Computed values

NbVN$_2$ (#40) / DFT-LDA / N(E) within ~0.4 eV of E$_F$: 0.333 states/eV per atom
L10 PtMn / optB86b-vdW (remark: doubtful: the run may have ended in a false, metastable or unconverged electronic or spin state) / N(E) within ~0.4 eV of E$_F$: 0.611 states/eV per atom / max. atomic spin moment m$_s$: 3.484 μB [expt.: ordered moment 4.3 μB (tetragonal, for Mn, 290 K)]
CaFe$_2$S$_4$ (#141), under 3 GPa / DFT (PBE) (remark: doubtful: the average over energy may be far from the value at the Fermi level itself, and can even change the other way) / N(E) within ~0.4 eV of E$_F$: 0.574 states/eV per atom
Ti2Mo9Cu (C2/m), +2.25% shear strain between [100] and [001] / DFT (PBEsol) / N(E) within ~0.4 eV of E$_F$: 0.737 states/eV per atom / strain energy per atom: 2.112 meV per atom
GeSi5C5Sn (Pm), +2% biaxial strain in the (001) plane / DFT (PBEsol) / N(E) within ~0.4 eV of E$_F$: 0.105 states/eV per atom / strain energy per atom: 10.22 meV per atom / mean in-plane stress σ$_∥$ (positive = tensile): 6.518 GPa
ZrTi3Si8 (C222), +2% uniaxial strain along [100] / WC / N(E) within ~0.4 eV of E$_F$: 0.351 states/eV per atom
β-pyrochlore CsOs$_2$O$_6$, +3% isotropic strain within the (001) plane / DFT (PBEsol) / N(E) within ~0.4 eV of E$_F$: 0.624 states/eV per atom / strain energy per atom: 19.69 meV per atom / mean in-plane stress σ$_∥$ (positive = tensile): 7.152 GPa
W$_2$NbVS$_8$ (#25) / vdW-DF-cx (remark: doubtful) / N(E) within ~0.4 eV of E$_F$: 0.444 states/eV per atom
Bi$_2$Sr$_2$CaCu$_2$O$_8$ (#139), under 4.5 GPa / AM05 (remark: doubtful) / N(E) within ~0.4 eV of E$_F$: 0.166 states/eV per atom
HfNb$_3$O$_8$ (#47) / LAK / N(E) within ~0.4 eV of E$_F$: 0.389 states/eV per atom
Ru$_2$Co$_2$Cu$_3$Al$_7$ (#99), +2.4% isotropic strain within the (001) plane / DFT (PBE) / N(E) within ~0.4 eV of E$_F$: 0.440 states/eV per atom / spin polarisation near the Fermi level: 0.07 % / max. atomic spin moment m$_s$: 0.406 μB / strain energy per atom: 7.219 meV per atom / mean in-plane stress σ$_∥$ (positive = tensile): 3.627 GPa
NbMoCSi (P3m1), P3m1 order with 57% unlike pairs / DFT (PBEsol) / N(E) within ~0.4 eV of E$_F$: 0.584 states/eV per atom / energy measured from that of the P3m1 ordering with an unlike-pair fraction of 14%: -1.625 meV per atom